Formula & Symmetry & System & Functional & Remark & Result \\
\hline
cubic MnSe$_4$Zn$_3$ & P$\bar{4}$3m & at 600 K & r2SCAN meta-GGA & - & median free path (heat carriers) 54 nm; median speed (heat carriers) 1.9 km/s; median lifetime (heat carriers) 27 ps \\
triclinic CaCl$_8$Co$_2$Tl & P$\bar{1}$ & - & r2SCAN+U+rVV10 & - & energy above hull 129 meV/atom; density 3.46 g/cm³; formation energy with spin-orbit coupling -1.312 eV/atom \\
hexagonal GeLi$_8$O$_6$ & P6$_3$cm & - & r2SCAN meta-GGA & - & formation energy -2.08 eV/atom \\
CsPO2S & P-1 & - & r2SCAN+rVV10 & - & rms displacement along one axis at 0 K (Cs) 0.052 Å; rms displacement along one axis at 0 K (P) 0.049 Å; rms displacement along one axis at 0 K (O) 0.068 Å; rms displacement along one axis at 0 K (S) 0.065 Å \\
triclinic C$_{12}$H$_{12}$F$_4$O$_8$Zn & P$\bar{1}$ & holes & r2SCAN+SOC & The holes are so heavy that they may hop rather than move in bands, which the calculation assumes & Seebeck coefficient at 300 K (doping 1e+18 per cm³) 731 μV/K; Seebeck coefficient at 300 K (doping 1e+19 per cm³) 532 μV/K; Seebeck coefficient at 300 K (doping 1e+20 per cm³) 333 μV/K; Seebeck coefficient at 300 K (doping 1e+21 per cm³) 123 μV/K \\
triclinic Se$_2$Te & P1 & - & r2SCAN+rVV10 and r2SCAN & - & strongest infrared line 99 cm-1; strongest infrared line's intensity 68.8 km/mol; total infrared intensity 300 km/mol; highest polar longitudinal frequency 222 cm-1 \\
monoclinic As$_2$LaP & Pm & - & HSE06+SOC & - & undoped Seebeck coefficient (300 K) 23 μV/K; undoped Seebeck coefficient (600 K) 5 μV/K; undoped Seebeck coefficient (900 K) -16 μV/K \\
La3NiInS7 & P63 & - & r2SCAN meta-GGA & - & specific heat at 300 K 0.345 J/(g K) \\